First-principles data

CsCl-type cobalt monosilicide (No. 221)
functional: RPA@PBEsol
remark: doubtful: it includes the strain energy of another functional's geometry
formation enthalpy: -0.23 eV atom⁻¹
lab value: CoSi (P213): formation enthalpy = -100 kJ/mol (298 K)

InPt₂Y (No. 225)
functional: WC
remark: doubtful: it includes the strain energy of another functional's geometry
formation enthalpy: -0.91 eV atom⁻¹